Rh2ZnPdBi8 (space group I4/mmm) was studied in r2SCAN meta-GGA, where its ΔH_f equals -0.11 eV per atom.
A neutral Nb vacancy (site 3 of 5) in Nb14WZn (space group P4/mmm) (32-atom cell, from the pure elements) was studied in PET-MAD-S 1.6 (machine-learned potential), where its energy of formation equals 2.13 eV.
Within r2SCAN+rVV10, the (100) surface of Pb3SSeTe (space group C2/m) (13.0 Å film) is found to have a calculated smallest valence-to-conduction band gap at the same k-point of 1.013 eV.
FeCo5Pd2 (space group P3m1) was studied in EAM (force field), where its K_0 equals 172 GPa.
Within MACE-MPA-0 (machine-learned potential), BaIrNiZn (space group R3m) is found to have a ΔH_f of -0.19 eV per atom.
Substitutional W on the Ti site in Ruddlesden-Popper strontium orthotitanate (1 in 9) was studied in HSE06 hybrid DFT, where its energy of substitution equals 4.62 eV.
Within HSE06 hybrid DFT, CsTlO2 (space group R-3m) is found to have a calculated energy gap of 2.14 eV.
Substitutional Pb on the In site (site 1 of 2) in In3Te4 (space group R-3m) (1 in 12) was studied in TM (remark: doubtful: it includes the strain energy of another functional's geometry), where its energy of substitution equals 0.14 eV.
Within WC, Al substituting for Ge in CdGePAs (space group C2) (1 in 10) (remark: doubtful: it includes the strain energy of another functional's geometry) is found to have an energy of substitution of -0.46 eV.
Within vdW-DF-cx, ordered Ba0.5Sr0.5Mg2 (space group F-43m) is found to have a near-Fermi-level density of states (DOS, window half-width ≈ 0.4 eV) of 0.813 states/eV per atom.
Within DFT (PBEsol), a neutral Ag-on-Te antisite in Rb2Ag2SeTe (space group P-6m2) (24-atom cell) (remark: doubtful) is found to have a total magnetization of the cell of 0.327 Bohr magnetons and a largest atomic spin magnetic moment of 0.026 Bohr magnetons.
Within r2SCAN meta-GGA, In3P2As(100) surface (space group Pmn21) (4.2 Å film) is found to have an E_vac − E_VBM of 5.52 eV.
ZrTi4Co (space group P4/mmm) was studied in HSEsol, where its calculated energy gap equals 0.00 eV.
Within GLLB-SC, Ca3Bi3As2PSe3 (space group Cm) is found to have a CBM effective mass of 0.64 m0.
KScS2(11-20) surface (space group R-3m) (5.7 Å film) was studied in r2SCAN meta-GGA, where its E_vac − E_VBM equals 4.56 eV.
Nb3W3Mo2 (space group Immm) was studied in PET-OMat-S (machine-learned potential), where its K_0 equals 239 GPa.
Within HSEsol, substitutional Ni on the Ag site (12-fold site) in Ag3Cu4 (space group I4/mmm) (1 in 15) is found to have a near-Fermi-level density of states (DOS, window half-width ≈ 0.4 eV) of 0.228 states/eV per atom.
Within DFT-LDA, a neutral Ag vacancy in NaAg3HfS4 (space group P-43m) (36-atom cell) is found to have a calculated widest DOS gap near the Fermi level E_F of 1.289 eV and a calculated energy separation between the highest filled and lowest empty states of 0.000 eV.
Within PET-MAD-S 1.6 (machine-learned potential), Ba2Cu2HfS5 (space group C2/m) is found to have a ΔH_f of -1.71 eV per atom.
Within DFT (PBEsol), Ac substituting for Ba in Ba2LaTaO6 (space group R-3) (1 in 8) is found to have an energy of substitution of 0.60 eV.
TiV2Cr(110) surface (space group P4/mmm) (8.3 Å film) was studied in DFT (PBEsol), where its near-Fermi-level density of states (DOS, window half-width ≈ 0.2 eV) equals 1.168 states/eV per atom.
A neutral Ga vacancy (6-fold site) in ZnGa5O8 (space group I-4m2) (28-atom cell) was studied in DFT-LDA, where its near-Fermi-level density of states (DOS, window half-width ≈ 0.4 eV) equals 0.329 states/eV per atom.
A neutral Mo vacancy (site 2 of 3) in Mo5Ag (space group C2/m) (36-atom cell, Ag-rich) was studied in PET-OMat-S (machine-learned potential), where its energy of formation equals 2.69 eV.
Within vdW-DF2, L12 VIr3 is found to have a near-Fermi-level density of states (DOS, window half-width ≈ 0.4 eV) of 0.695 states/eV per atom.
Within DFT (PBEsol), substitutional Bi on the Sn site in strontium stannate (SrSnO3) (space group Cmcm) (1 in 6) is found to have an energy of substitution of 2.58 eV.
yttrium(III) telluride (Y2Te3) (space group Fddd) was studied in r2SCAN+SOC (remark: doubtful: it includes the strain energy of another functional's geometry), where its ΔH_f equals -1.70 eV per atom.
Within PBEsol+DMFT, CaRhSiN(100) surface (space group P4/nmm) (5.8 Å film) is found to have a largest paramagnetic-state d-shell local moment at long times of 0.015 Bohr magnetons and a highest instantaneous on-site magnetic moment of the d electrons of 1.027 Bohr magnetons.
Within HSE06 hybrid DFT, a neutral Te-on-Pb antisite in UPb2TeO8 (space group P21/c) (24-atom cell) is found to have a calculated widest DOS gap near the Fermi level E_F of 1.668 eV and a calculated energy separation between the highest filled and lowest empty states of 1.601 eV.
Within HSE06 hybrid DFT, P substituting for N in H6AsNO4 (space group I-42d) (1 in 4) (remark: doubtful: it includes the strain energy of another functional's geometry) is found to have an energy of substitution of 3.09 eV.
A neutral O interstitial in In3Ga2AlSb6 (space group P2) (24-atom cell, from the pure elements) was studied in DFT-LDA (remark: doubtful: it includes the strain energy of another functional's geometry), where its energy of formation equals -2.70 eV.
A neutral Zn-on-Co antisite (next to 6 Co, 5 Si and 2 Zn) in Co4ZnSi3 (space group R3) (32-atom cell, from the pure elements) was studied in HSE06 hybrid DFT (remark: doubtful: it includes the strain energy of another functional's geometry), where its energy of formation equals 1.54 eV.
A neutral As-on-Mn antisite in LiMnAs (space group P4/nmm) (24-atom cell) was studied in DFT-LDA, where its near-Fermi-level density of states (DOS, window half-width ≈ 0.4 eV) equals 0.338 states/eV per atom, its spin polarization near the Fermi level equals -25.05 %, its total magnetization of the cell equals 4.167 Bohr magnetons and its largest atomic spin magnetic moment equals 3.341 Bohr magnetons.